Computed values

r²SCAN+rVV10 predicts that a shorted capacitor of wurtzite Al0.67Sc0.33N (0001) between Pt(111) electrodes (8 cation planes thick, ordered alloy with zigzag chains of the rarer cation, fcc Pt strained to fit the film, abrupt single-domain model, with Mg in place of all the outermost cations at its top interface, polarized toward the top interface, polarity named as it started) (remark: not checked against measurements) has a bulk ⟨Δz⟩ (mean out-of-plane polar cation–anion offset) of 0.50 Å.